Within HSE06 on r2SCAN geometries, In-doped MgZnO₂ (Pmc2₁), 6.25% In_Zn, 1.3×10²¹ cm⁻³ (ordered alloy, periodic array of neutral dopants, at the undoped r2SCAN lattice, no spin-orbit coupling) (remark: this method missed its lab check) is found to have an optical effective mass along a of the undoped host in the rigid-band approximation at the same electron concentration of 0.480 m0, an optical (conductivity) effective mass of electrons in the b direction (undoped host, RBA, same carrier density) of 0.496 m0 and a free-carrier optical mass for light polarised along c (rigid-band host, equal electron concentration) of 0.488 m0.
Ga-doped MgZnO₂ (Pmc2₁), 12.5% Ga_Zn, 2.6×10²¹ cm⁻³ (ordered alloy, periodic array of neutral dopants, at the undoped r2SCAN lattice, no spin-orbit coupling) was studied in r2SCAN (remark: the same calculation in HSE06 missed its lab check), where its optical effective mass along a of the undoped host in the rigid-band approximation at the same electron concentration equals 0.591 m0, its optical (conductivity) effective mass of electrons in the b direction (undoped host, RBA, same carrier density) equals 0.612 m0 and its free-carrier optical mass for light polarised along c (rigid-band host, equal electron concentration) equals 0.599 m0.
Zr-doped MgZnO₂ (Pmc2₁), 6.25% Zr_Mg, 1.3×10²¹ cm⁻³ (ordered alloy, periodic array of neutral dopants, at the undoped r2SCAN lattice, no spin-orbit coupling) was studied in HSE06 on r2SCAN geometries (remark: this method missed its lab check), where its optical effective mass along a of the undoped host in the rigid-band approximation at the same electron concentration equals 0.567 m0, its optical (conductivity) effective mass of electrons in the b direction (undoped host, RBA, same carrier density) equals 0.584 m0 and its free-carrier optical mass for light polarised along c (rigid-band host, equal electron concentration) equals 0.574 m0.